Computed values

crystal & space group & theory & remark & result \\
\hline
Au3PS4 & Pmn21 & DFT (r2SCAN) & doubtful: it relaxed to a cell whose proportions differ from the given one's by over 8% & hole effective mass (harmonic mean over directions) 1.551 m₀ \\
NbAgCoNi$_{3}$ & R3m, rhombohedral & DFT (PBEsol) & - & volumetric mass density 9.874 g/cm³; mean nearest-neighbour distance 2.477 Å; a-axis lattice constant 4.688 Å; lattice constant c 11.55 Å; average distance from Co to its 6 nearest neighbors 2.354 Å; average distance from Ni to its 6 nearest neighbors 2.347 Å \\